{"formula": "Y8CoCu2", "sg": "C2/m", "xc": "r²SCAN", "elastic constant C11 [GPa]": 80.0, "elastic constant C12 [GPa]": 33.9, "elastic constant C13 [GPa]": 40.9, "elastic constant C22 [GPa]": 87.8, "elastic constant C23 [GPa]": 33.8, "elastic constant C33 [GPa]": 83.7}
{"formula": "TiNb5C4", "sg": "C2/m", "xc": "r²SCAN", "elastic constant C44 [GPa]": 122, "elastic constant C55 [GPa]": 92.6, "elastic constant C66 [GPa]": 120, "elastic constant C15 [GPa]": -16.1, "elastic constant C25 [GPa]": 4.8, "elastic constant C35 [GPa]": 18.4}
{"formula": "VRh3", "sg": "Pm-3m", "xc": "r²SCAN", "elastic constant C11 [GPa]": 444, "elastic constant C12 [GPa]": 198, "elastic constant C44 [GPa]": 212}
{"formula": "Ce3AlC", "sg": "Pm-3m", "xc": "r²SCAN", "elastic constant C11 [GPa]": 134, "elastic constant C12 [GPa]": 21.7, "elastic constant C44 [GPa]": 39.4}
{"formula": "La8P3Se4S", "sg": "R-3m", "xc": "r2SCAN+rVV10", "elastic constant C11 [GPa]": 132, "elastic constant C12 [GPa]": 40.5, "elastic constant C13 [GPa]": 59.3, "elastic constant C33 [GPa]": 113, "elastic constant C44 [GPa]": 63.2, "elastic constant C14 [GPa]": -25.7}
{"formula": "CaP3", "sg": "C2/m", "xc": "r²SCAN", "remark": "elastically unstable", "elastic constant C11 [GPa]": 113, "elastic constant C12 [GPa]": 37.1, "elastic constant C13 [GPa]": 37.0, "elastic constant C22 [GPa]": 139, "elastic constant C23 [GPa]": 3.0, "elastic constant C33 [GPa]": 99.4}
{"formula": "Hf3IrAl3Si2", "sg": "P-62m", "xc": "r²SCAN", "elastic constant C11 [GPa]": 201, "elastic constant C12 [GPa]": 108, "elastic constant C13 [GPa]": 119, "elastic constant C33 [GPa]": 260, "elastic constant C44 [GPa]": 101}
{"formula": "Y3RuB7", "sg": "Cmcm", "xc": "r²SCAN", "elastic constant C11 [GPa]": 372, "elastic constant C12 [GPa]": 88.6, "elastic constant C13 [GPa]": 80.7, "elastic constant C22 [GPa]": 337, "elastic constant C23 [GPa]": 80.7, "elastic constant C33 [GPa]": 386}
{"formula": "Zr3AlB4", "sg": "Pmmm", "xc": "r²SCAN", "elastic constant C11 [GPa]": 431, "elastic constant C12 [GPa]": 107, "elastic constant C13 [GPa]": 83.5, "elastic constant C22 [GPa]": 318, "elastic constant C23 [GPa]": 130, "elastic constant C33 [GPa]": 285}
{"formula": "BaPdPt2Si2", "sg": "P-3m1", "xc": "r²SCAN", "elastic constant C11 [GPa]": 192, "elastic constant C12 [GPa]": 110, "elastic constant C13 [GPa]": 67.4, "elastic constant C33 [GPa]": 140, "elastic constant C44 [GPa]": 38.2, "elastic constant C14 [GPa]": 14.0}
{"formula": "C3H9AlCl2OSi", "sg": "P21/c", "xc": "r2SCAN+rVV10", "elastic constant C11 [GPa]": 12.1, "elastic constant C12 [GPa]": 4.6, "elastic constant C13 [GPa]": 4.7, "elastic constant C22 [GPa]": 15.3, "elastic constant C23 [GPa]": 6.2, "elastic constant C33 [GPa]": 10.5}
{"formula": "MgHgTe2", "sg": "Pmn21", "xc": "r2SCAN+rVV10", "elastic constant C11 [GPa]": 63.5, "elastic constant C12 [GPa]": 24.1, "elastic constant C13 [GPa]": 36.2, "elastic constant C22 [GPa]": 60.4, "elastic constant C23 [GPa]": 34.8, "elastic constant C33 [GPa]": 50.6}
{"formula": "Ti4NiZn3", "sg": "P4/mmm", "xc": "r²SCAN", "elastic constant C11 [GPa]": 166, "elastic constant C12 [GPa]": 107, "elastic constant C13 [GPa]": 116, "elastic constant C33 [GPa]": 129, "elastic constant C44 [GPa]": 101, "elastic constant C66 [GPa]": 89.0}
{"formula": "VNi4Zn3", "sg": "P4/mmm", "xc": "r²SCAN", "elastic constant C11 [GPa]": 295, "elastic constant C12 [GPa]": 92.5, "elastic constant C13 [GPa]": 160, "elastic constant C33 [GPa]": 227, "elastic constant C44 [GPa]": 122, "elastic constant C66 [GPa]": 54.0}
{"formula": "TiIrIn", "sg": "C2/m", "xc": "r²SCAN", "remark": "elastically unstable", "elastic constant C44 [GPa]": -13.7, "elastic constant C55 [GPa]": 28.5, "elastic constant C66 [GPa]": 41.9, "elastic constant C15 [GPa]": -3.0, "elastic constant C25 [GPa]": -3.0, "elastic constant C35 [GPa]": -18.8}
{"formula": "C4H4F3LiO6S", "sg": "P21/c", "xc": "r2SCAN+rVV10", "elastic constant C11 [GPa]": 25.4, "elastic constant C12 [GPa]": 10.7, "elastic constant C13 [GPa]": 9.8, "elastic constant C22 [GPa]": 33.0, "elastic constant C23 [GPa]": 4.0, "elastic constant C33 [GPa]": 20.6}
{"formula": "Sr2ZnSnN", "sg": "P21/m", "xc": "r2SCAN+rVV10", "elastic constant C44 [GPa]": 35.6, "elastic constant C55 [GPa]": 19.9, "elastic constant C66 [GPa]": 28.4, "elastic constant C15 [GPa]": 4.1, "elastic constant C25 [GPa]": 1.4, "elastic constant C35 [GPa]": -2.0}
{"formula": "C8H12ClCu", "sg": "P-1", "xc": "r2SCAN+rVV10", "elastic constant C44 [GPa]": 6.0, "elastic constant C55 [GPa]": 8.4, "elastic constant C66 [GPa]": 3.2, "elastic constant C14 [GPa]": -1.1, "elastic constant C15 [GPa]": 3.0, "elastic constant C16 [GPa]": -1.0}
{"formula": "LaNiP2", "sg": "I-4m2", "xc": "r²SCAN", "elastic constant C11 [GPa]": 192, "elastic constant C12 [GPa]": 87.6, "elastic constant C13 [GPa]": 68.3, "elastic constant C33 [GPa]": 185, "elastic constant C44 [GPa]": 79.4, "elastic constant C66 [GPa]": 87.1}
{"formula": "Na3TbMo2O6", "sg": "C2/m", "xc": "r2SCAN+U", "elastic constant C44 [GPa]": 47.8, "elastic constant C55 [GPa]": 49.4, "elastic constant C66 [GPa]": 68.9, "elastic constant C15 [GPa]": -7.4, "elastic constant C25 [GPa]": 3.8, "elastic constant C35 [GPa]": -1.4}
{"formula": "Sr3PdIrO6", "sg": "C2/c", "xc": "r²SCAN", "elastic constant C46 [GPa]": -1.4}
{"formula": "HgGeS", "sg": "Pmmn", "xc": "r2SCAN+rVV10", "elastic constant C44 [GPa]": 1.3, "elastic constant C55 [GPa]": 3.3, "elastic constant C66 [GPa]": 16.4}
{"formula": "NiPdSi2", "sg": "P21/m", "xc": "r²SCAN", "elastic constant C46 [GPa]": -14.9}
{"formula": "Ba4P3", "sg": "Pbam", "xc": "r2SCAN+rVV10", "elastic constant C11 [GPa]": 59.7, "elastic constant C12 [GPa]": 22.0, "elastic constant C13 [GPa]": 25.0, "elastic constant C22 [GPa]": 45.0, "elastic constant C23 [GPa]": 25.5, "elastic constant C33 [GPa]": 68.3}